{"formula": "bcc Mo(110) / 7.1 O atoms per nm² / bcc W(110) junction", "case": "stack given from the bottom up, maximum strain 0.3%, parallel close-packed rows", "xc": "LAK + Landauer transport", "remark": "the same calculation in r2SCAN missed its lab check on sharp joins of pure metals; an idealized interface", "specific resistance [fΩ m²]": 1.32, "average electron reflection coefficient, incident from the bottom Mo [%]": 63.9, "electron reflection coefficient R (mean), top W side incidence [%]": 42.5, "Landauer conductance per unit cross-sectional area [×10¹⁵ S/m²]": 0.4026}
{"formula": "the reaction CH3C(CH2)(CH3)N* → CH3C(CH2)CH3* + N* on Mo/Si-terminated tetragonal MoSi2(110)", "xc": "RPBE//rev-vdW-DF2", "remark": "not checked against measurements", "ΔE_r (each adsorbed species calculated separately) [eV]": -0.14}